{"compound": "4H-SiC(0001) with an overlayer of Al2O3", "system": "C atom (bonded to 3 Si at 1.86 to 1.90 Å and 1 Al at 1.99 Å; 0.8 Å into the 4H-SiC from the interface at the C face (000-1) of 4H-SiC) in a stack", "method": "HSE06 ΔSCF", "remark": "atoms' shifts narrowly missed their lab check; one small model of the interface", "core-level C 1s binding-energy shift (relative to the mean line inside the 4H-SiC) [eV]": 0.02}
{"compound": "Mo(110) (clean surface)", "system": "C atom (in C4H10Ga; bonded to 2 H, C and Ga) of reacted GaEt3 (split into C4H10Ga (on Mo) and C2H5 (on Mo)), adsorbate coverage of 0.89 per nm²", "method": "r²SCAN ΔSCF on r²SCAN+rVV10 geometries", "remark": "not checked against measurements; other products may be lower", "core-level C 1s binding-energy shift (relative to C bonded to 2 H, C and Ga in gaseous GaEt3, after adding the adsorbate-free surface's work function) [eV]": -1.15, "initial-state part of the C 1s shift (relative to C bonded to 2 H, C and Ga in gaseous GaEt3, after adding the adsorbate-free surface's work function) [eV]": 1.00, "final-state (screening) part of the C 1s shift (relative to C bonded to 2 H, C and Ga in gaseous GaEt3, after adding the adsorbate-free surface's work function) [eV]": -2.15}
{"compound": "O-precovered Ru(0001) (0.25 ML, hcp sites, 2×2)", "system": "C atom (in CH3In; bonded to 3 H and In) of reacted InMe3 (split into CH3In (on Ru) and 2 × CH3 (on Ru)), adsorbate coverage of 0.99 per nm²", "method": "PBEsol ΔSCF on r²SCAN+rVV10 geometries", "remark": "not checked against measurements; other products may be lower", "core-level C 1s binding-energy shift (relative to C bonded to 3 H and In in gaseous InMe3, after adding the adsorbate-free surface's work function) [eV]": -0.31}
{"compound": "non-crystalline SiO2 carrying 4.1 OH per nm² of surface", "system": "C atom (in a molecule with no bond to the surface; bonded to 2 H and 2 C; one of 2 alike) of intact adsorbed BuPO3H2, adsorbate coverage of 0.69 per nm²", "method": "r²SCAN ΔSCF on r²SCAN+rVV10 geometries", "remark": "not checked against measurements; one small patch, and a learned potential made the glass; the surface is metastable, as it has a lower form", "core-level C 1s binding-energy shift (relative to C bonded to 2 H and 2 C in gaseous BuPO3H2, 1.52 and 1.52 Å from its heavy neighbours) [eV]": -0.71, "initial-state part of the C 1s shift (relative to C bonded to 2 H and 2 C in gaseous BuPO3H2, 1.52 and 1.52 Å from its heavy neighbours) [eV]": 0.04, "final-state (screening) part of the C 1s shift (relative to C bonded to 2 H and 2 C in gaseous BuPO3H2, 1.52 and 1.52 Å from its heavy neighbours) [eV]": -0.75}
{"compound": "β-Si3N4(0001) surface with 6.0 NH2 and 6.0 NH groups per nm²", "system": "C atom (in C2H7AlN; bonded to 3 H and C) of the adsorbed product of the step N-AlEt2* + NH3 → N-AlEt(NH2)* + C2H6 (earlier: AlEt3 monomer binds at N-H and loses Et as C2H6), adsorbate coverage of 0.67 per nm²", "method": "HSE06 ΔSCF on r²SCAN+rVV10 geometries", "remark": "not checked against measurements; the product may have lower forms", "core-level C 1s binding-energy shift (relative to C bonded to 3 H and C in gaseous AlEt3) [eV]": -1.34}
{"compound": "alpha-alumina", "space_group": "No. 167", "system": "H_{i}–C_{Al}, charge 0, atom: C with 1 H at 1.04 Å and 3 O at 1.45 Å, part of the defect", "method": "r²SCAN ΔSCF", "remark": "such values missed their lab check; less sure, as charge may have moved towards the hole", "core-level C 1s binding-energy shift (relative to C on Al's site at charge +1) [eV]": -2.77, "final-state (screening) part of the C 1s shift (relative to C on Al's site at charge +1) [eV]": 0.22}
{"compound": "OH-terminated m-HfO2(-111) (terminal OH: 2.3 nm⁻², bridging OH: 2.3 nm⁻²)", "system": "C atom (in C5H9O2; bonded to 4 C) of reacted tBuCOOH (split into C5H9O2 (on Hf) and H (on O)), adsorbate coverage of 0.76 per nm²", "method": "PBEsol ΔSCF on r²SCAN+rVV10 geometries", "remark": "not checked against measurements; other products may be lower", "core-level C 1s binding-energy shift (relative to C bonded to 4 C in gaseous tBuCOOH) [eV]": -0.75}
{"compound": "silicon (100) surface (2×1) whose dimers each carry one hydrogen atom and one OH group, with all the groups on the same side of the row", "system": "C atom (bonded to 3 H and Al; one of 2 alike) of intact adsorbed AlMe2Cl, adsorbate coverage of 0.85 per nm²", "method": "PBEsol ΔSCF on r²SCAN+rVV10 geometries", "remark": "not checked against measurements", "core-level C 1s binding-energy shift (relative to C bonded to 3 H and Al in gaseous AlMe2Cl) [eV]": -2.05}
{"compound": "bare Ir(111)", "system": "C atom (bonded to H, 2 C and Ru; one of 6 alike) of intact adsorbed RuCp2, coverage 0.98 per nm²", "method": "r²SCAN ΔSCF on r²SCAN+rVV10 geometries", "remark": "not checked against measurements; partly dissociated, with a bond stretched by over 18%; at best metastable, as a reacted form is lower", "core-level C 1s binding-energy shift (relative to C bonded to H, 2 C and Ru in gaseous RuCp2, after adding the adsorbate-free surface's work function) [eV]": -0.21, "initial-state part of the C 1s shift (relative to C bonded to H, 2 C and Ru in gaseous RuCp2, after adding the adsorbate-free surface's work function) [eV]": 1.96, "final-state (screening) part of the C 1s shift (relative to C bonded to H, 2 C and Ru in gaseous RuCp2, after adding the adsorbate-free surface's work function) [eV]": -2.17}
{"compound": "bare TiN(100)", "system": "C atom (bonded to 2 H, C and Al; one of 2 alike) of intact adsorbed AlEt3, coverage 0.86 per nm²", "method": "PBEsol ΔSCF on r²SCAN+rVV10 geometries", "remark": "not checked against measurements; the hole is probably overscreened in this small cell", "core-level C 1s binding-energy shift (relative to C bonded to 2 H, C and Al in gaseous AlEt3, after adding the adsorbate-free surface's work function) [eV]": -2.07}
{"compound": "bare NiSi(010), in the setting Pnma, whose b is the shortest axis", "system": "C atom (bonded to O and 2 C, and to Si of the surface) of intact adsorbed acetone, coverage 0.89 per nm²", "method": "PBEsol ΔSCF on r²SCAN+rVV10 geometries", "remark": "not checked against measurements; the thin slab distorts; the surface is metastable, as it has a lower form", "core-level C 1s binding-energy shift (relative to C bonded to O and 2 C in gaseous acetone, after adding the adsorbate-free surface's work function) [eV]": -3.48}
{"compound": "clean (110) surface of RuAl", "system": "C atom (bonded to 3 H and Al, and to Ru of the surface) of intact adsorbed AlMe2(OiPr), adsorbate coverage of 1.00 per nm²", "method": "r²SCAN ΔSCF on r²SCAN+rVV10 geometries", "remark": "not checked against measurements; at best metastable, as a reacted form is lower", "core-level C 1s binding-energy shift (relative to C bonded to 3 H and Al in gaseous AlMe2(OiPr), after adding the adsorbate-free surface's work function) [eV]": -1.22, "initial-state part of the C 1s shift (relative to C bonded to 3 H and Al in gaseous AlMe2(OiPr), after adding the adsorbate-free surface's work function) [eV]": 1.66, "final-state (screening) part of the C 1s shift (relative to C bonded to 3 H and Al in gaseous AlMe2(OiPr), after adding the adsorbate-free surface's work function) [eV]": -2.88}
{"compound": "clean (10-10) surface of AlN", "system": "C atom (bonded to 3 H and Ga; one of 2 alike) of intact adsorbed GaMe3, adsorbate coverage of 1.08 per nm²", "method": "HSE06 ΔSCF on r²SCAN+rVV10 geometries", "remark": "not checked against measurements; partly dissociated, with a bond stretched by over 18%; at best metastable, as a reacted form is lower", "core-level C 1s binding-energy shift (relative to C bonded to 3 H and Ga in gaseous GaMe3) [eV]": -1.17}
{"compound": "clean C54 TiSi2(001) surface", "system": "C atom (bonded to 3 H and N; one of 2 alike) of intact adsorbed SiMe3(NMe2), adsorbate coverage of 0.64 per nm²", "method": "RPBE ΔSCF on r²SCAN+rVV10 geometries", "remark": "not checked against measurements; the thin slab distorts; the surface is metastable, as it has a lower form; a bond of the surface opens", "core-level C 1s binding-energy shift (relative to C bonded to 3 H and N in gaseous SiMe3(NMe2), after adding the adsorbate-free surface's work function) [eV]": -1.22}
{"compound": "bare non-crystalline InGaZnO4", "system": "C atom (bonded to 2 H, N and C) of intact adsorbed (3-dimethylaminopropyl)dimethylindium, adsorbate coverage of 0.86 per nm²", "method": "PBEsol ΔSCF on r²SCAN+rVV10 geometries", "remark": "not checked against measurements; one small patch, and a learned potential made the glass; partly dissociated, with a bond stretched by over 18%; at best metastable, as a reacted form is lower", "core-level C 1s binding-energy shift (relative to C bonded to 2 H, N and C in gaseous InMe2(dmp)) [eV]": 0.81}
{"compound": "Co(0001) (clean surface)", "system": "C atom (in CO; bonded to O, and to 3 Co of the surface) of reacted Mo(CO)6 (split into C5MoO5 (on Co) and CO (on Co)), adsorbate coverage of 1.19 per nm²", "method": "PBEsol ΔSCF on r²SCAN+rVV10 geometries", "remark": "not checked against measurements; other products may be lower", "core-level C 1s binding-energy shift (relative to C bonded to O and Mo in gaseous hexacarbonylmolybdenum, after adding the adsorbate-free surface's work function) [eV]": -2.98}
{"compound": "bare CoSi2(111), ending in a Si-Co-Si trilayer", "system": "C atom (bonded to 3 H and C; one of 2 alike) of intact adsorbed AlMe2(OiPr), coverage 0.91 per nm²", "method": "r²SCAN ΔSCF on r²SCAN+rVV10 geometries", "remark": "not checked against measurements; at best metastable, as a reacted form is lower", "core-level C 1s binding-energy shift (relative to C bonded to 3 H and C in gaseous AlMe2(OiPr), after adding the adsorbate-free surface's work function) [eV]": -0.39, "initial-state part of the C 1s shift (relative to C bonded to 3 H and C in gaseous AlMe2(OiPr), after adding the adsorbate-free surface's work function) [eV]": 1.22, "final-state (screening) part of the C 1s shift (relative to C bonded to 3 H and C in gaseous AlMe2(OiPr), after adding the adsorbate-free surface's work function) [eV]": -1.61}